Simulation summary

barium hexafluorogermanate [R3̄m, no. 166] was studied in DFT (PBEsol), where its shear modulus (Hill average) equals 26.02 GPa, its Young's modulus (Hill average) equals 67.97 GPa, its elastic constant C11 equals 95.81 GPa, its elastic constant C12 equals 42.78 GPa and its elastic constant C13 equals 31.00 GPa.
Ga3AlSbP3 [Pm] was studied in DFT (r2SCAN), where its hole mass (harmonic mean over directions) equals 0.216 m_e.
Mg4AuIn [I422] was studied in SCAN, where its formation energy equals -0.36 eV per atom.
BeCd₂Te₃ [P3m1, no. 156] (+2.4% biaxial strain in the (0001) plane, other dimensions held) was studied in DD-r2SCANH+SOC, where its computed band gap equals 1.86 eV.
Within DFT (PBEsol), Sn2CSi [P-6m2] (remark: without LO-TO splitting) is found to have a highest zone-center phonon of 555 cm⁻¹.
Within DFT-LDA, MgCd₃Te₄ [Pmm2, no. 25] (+3.6% shear strain between [001] and [010]) is found to have a computed band gap of 0.73 eV.
MgZrZn [P4/nmm, no. 129] was studied in DFT (r2SCAN), where its density of states within about 0.4 eV of the Fermi level equals 0.544 states/eV per atom.
MgZn₃S₄ [P4̄3m, no. 215] (-3% biaxial strain in the (001) plane) was studied in DFT (r2SCAN), where its density equals 3.659 g/cm³, its mean distance to the nearest neighbour equals 2.334 Å, its shortest distance from S to its first shell of neighbours equals 2.324 Å, its longest distance from S to its first shell of neighbours equals 2.400 Å and its strain normal to the (001) plane equals 3.669 %.
Within hybrid DFT (HSE06), TlNbO₄ [P2/c, no. 13] (remark: without LO-TO splitting) is found to have a highest zone-center phonon of 799 cm⁻¹.
NaLi₂BiI₆ [R3, no. 146] (+1.5% biaxial strain in the (0001) plane) was studied in DD-RSH-CAM+SOC, where its computed smallest direct gap equals 2.903 eV.
Within MACE-MPA-0+D3(BJ) (machine-learned potential), LuSc₃S₃O₄ [Amm2, no. 38] is found to have a shear modulus (Hill average) of 40.88 GPa, a Young's modulus (Hill average) of 108.3 GPa, a highest zone-centre vibration of the computed cell of 570.2 cm⁻¹, a Poisson's ratio (Hill average) of 0.324, a longitudinal speed of sound in a polycrystal of 5.637 km/s and a transverse speed of sound in a polycrystal of 2.875 km/s.
Sr₂AuBiO₆ [C2/m, no. 12] was studied in DFT (PBEsol), where its volume equals 15.0 Å³ per atom.
beta-silver cadmium iodide [I4̄2m, no. 121] (+2.4% biaxial strain in the (100) plane) was studied in DFT (PBEsol), where its energy relative to the unstrained cell equals 1.917 meV/atom and its mean in-plane stress, positive in tension equals 0.340 GPa.
MgSbSeSI [C2/m, no. 12] was studied in DFT (r2SCAN), where its formation energy equals -0.89 eV per atom.
cadmium metastannate [R3c, no. 161] was studied in DFT (r2SCAN), where its hole mass (harmonic mean over directions) equals 2.174 m_e.
NaS₂F₂ [C2/m, no. 12] was studied in hybrid DFT (HSE06), where its volume equals 17.2 Å³ per atom.
SrNiRuSiGe [C222₁, no. 20] was studied in DFT (r2SCAN), where its mean distance from Si to its 4 nearest neighbours equals 2.318 Å.
Within hybrid DFT (HSE06), ZrTi₃Si₄ [Pm, no. 6] is found to have a computed band gap of 0.00 eV.
Within DFT (PBEsol), CuAu-ordered GaAlN₂ (+1.12% shear strain between [100] and [001]) is found to have an energy relative to the unstrained cell of 0.698 meV/atom and a shear stress of 1.827 GPa.
Within PBEsol+SOC, SrMgCu₂Ge₂ [P3̄m1, no. 164] (remark: doubtful: it includes the strain energy of another functional's geometry) is found to have a formation energy of -0.37 eV per atom.
Within SevenNet-l3i5+D3(BJ) (machine-learned potential), Zn₂TiPbO₆ [R3, no. 146] is found to have a volume of 11.4 Å³ per atom.
Within DFT (r2SCAN), In₂B₃As₂Sb₃ [R3m, no. 160] is found to have a computed band gap of 0.00 eV.
La₂Pt₄Zn₃Ag [C222, no. 21] was studied in DFT (r2SCAN), where its density of states within about 0.4 eV of the Fermi level equals 0.412 states/eV per atom, its highest zone-centre vibration of the computed cell equals 195.8 cm⁻¹ and its energy of mixing from LaPt2Zn2 and LaPt2Ag2 in the I4/mmm structure equals 7.348 meV/atom.
Within r2SCAN-L, LiYPtPb [F4̄3m, no. 216] (remark: doubtful: the gap is so narrow that the bands may be crossed or inverted) is found to have a computed band gap of 0.14 eV.